Simulation summary

SnBr4 in P21/c, #14 | r2SCAN+rVV10 | electron density of states mass: 0.73 m_e | effective density of conduction states at 300 K: 1.6e+19 per cm³ | distance to the next conduction band: 0.26 eV | hole mass: 5.7 m_e | hole density of states mass: 6.9 m_e | effective density of valence states at 300 K: 4.6e+20 per cm³
Rb3AsO3S in P21/m | r²SCAN | distance to the next valence band: 0.00 eV
Zr3RhPt2ZnIn2 in Amm2, #38 | r²SCAN | absorption of a small sphere in water (400 to 700 nm): 11 μm²/μm³ | absorption of a small sphere in water (700 to 1350 nm): 5.1 μm²/μm³
Ti2BrCl3 in Pmn21, #31 | r2SCAN+U+rVV10 | electron mass within layers: 4.1 m_e | electron density of states mass: 4.5 m_e | effective density of conduction states at 300 K: 2.4e+20 per cm³ | distance to the next conduction band of its spin: 0.00 eV | distance to the conduction bottom of the other spin: 0.01 eV | hole mass: 9.7 m_e
C14H18BrNO3S in P-1, #2 | r2SCAN+rVV10 | nearest neighbours (C–H): 1.08 Å | nearest neighbours (C–C): 1.39 Å | nearest neighbours (C–O): 1.43 Å | nearest neighbours (O–S): 1.43 Å | nearest neighbours (O–N): 1.46 Å | nearest neighbours (C–Br): 1.97 Å
Cs4Zr6BBr17 in P-421m | r2SCAN+rVV10 | electron mass (along c): 9.1 m_e
PtP2S6 in C2, #5 | r2SCAN+rVV10 | electron effective mass: 1.00 electron masses
KCoP3O9 in P-6c2, #188 | r2SCAN+U shifted to the HSE06 gap | onset of direct absorption at 1 per μm: 5.90 eV | theoretical onset above band gap: 0.84 eV | onset of direct absorption at 10 per μm: 8.35 eV | direct absorption at 589 nm: 0.00 per μm | efficiency of an ideal solar cell 0.5 μm thick by direct absorption: 0.0 %
Zr6ZnSb2 in P-62m, #189 | r²SCAN | nearest neighbours (Zr–Zn): 2.69 Å | nearest neighbours (Zr–Sb): 2.97 Å
Rb3NaBe2H8 in P-3m1 | r²SCAN | electrons per atom (filled shells, Rb 4p): 6.0 | band centre from the valence band top (filled shells, Rb 4p): -9.60 eV | electrons per atom (filled shells, H 1s): 1.2 | band centre from the valence band top (filled shells, H 1s): -1.26 eV
Zr3PN6 in Cmc21, #36 | r²SCAN | interband ε2 (3 eV): 1.5 | interband ε2 (5 eV): 6.2
ZrIr2In7 in I4/mmm, #139 | r²SCAN | interband ε2 (0.5 eV): 71 | interband ε2 (0.75 eV): 40 | interband ε2 (1 eV): 24 | interband ε2 (1.25 eV): 19 | interband ε2 (1.5 eV): 20 | interband ε2 (2 eV): 17
C28H32N6 in P-1, #2 | HSE | theoretical least direct gap: 4.51 eV | theoretical band gap with spin-orbit coupling: 4.49 eV
TbPd2Ge2 in I4/mmm | r²SCAN | plasma frequency: 5.50 eV | rms Fermi velocity: 6.88 ×10⁵ m/s | resistivity times mean free path: 11.6 ×10⁻¹⁶ Ω m² | lowest plasma frequency: 4.66 eV | highest plasma frequency: 6.88 eV | resistivity times mean free path along best axis: 7.87 ×10⁻¹⁶ Ω m²
Pd2Ga3 in P-3m1, #164 | r²SCAN | nearest neighbours (Pd–Ga): 2.52 Å
Tm6Co2Ga in Immm, #71 | r²SCAN | electrons per atom (filled shells, Tm 5d): 2.1 | band centre from the Fermi level (filled shells, Tm 5d): -1.61 eV | electrons per atom (filled shells, Co 3d): 8.0 | band centre from the Fermi level (filled shells, Co 3d): -1.63 eV | electrons per atom (filled shells, Ga 4s): 1.2 | band centre from the Fermi level (filled shells, Ga 4s): -6.30 eV
AgAuGa4 in P4/mmm, #123 | r²SCAN | formation energy: -0.07 eV per atom
W2CuAl5 in P4/mmm, #123 | r²SCAN (remark: metallic, and in good metals electrons carry most of the heat) | bulk over shear modulus: 1.43 | longitudinal sound speed: 6.33 km/s | transverse sound speed: 3.80 km/s | mean sound speed: 4.21 km/s | Debye temperature: 514 K | minimum lattice thermal conductivity: 1.3 W/(m K)
K2PaNpS4 in P2/m, #10 | HSE | theoretical band gap: 0.00 eV
Pt5Ge in C2/m, #12 | r²SCAN | elastic constant (C11): 339 GPa | elastic constant (C12): 199 GPa | elastic constant (C13): 195 GPa | elastic constant (C22): 296 GPa | elastic constant (C23): 223 GPa | elastic constant (C33): 267 GPa
CsLiTcBr6 in P312, #149 | r2SCAN+rVV10 | magnetic moment: 0.00 μB per atom
La2RhZn in P21/m, #11 | r²SCAN | field gradient Vzz (Rh): -12.9 ×10²¹ V/m² | field gradient's asymmetry (Rh): 0.36 | field gradient Vzz (Zn): -3.02 ×10²¹ V/m² | field gradient's asymmetry (Zn): 0.19 | quadrupole coupling size (Zn): 8.90 MHz | highest NQR line (Zn): 2.65 MHz
Sr2NpPuO6 in P21/c | r2SCAN+U | field gradient Vzz (Sr): -5.84 ×10²¹ V/m² | field gradient's asymmetry (Sr): 0.40 | quadrupole coupling size (Sr): 43.0 MHz | highest NQR line (Sr): 7.08 MHz
Ca2PaPuN4 in P2/m | r²SCAN | formation energy: -1.61 eV per atom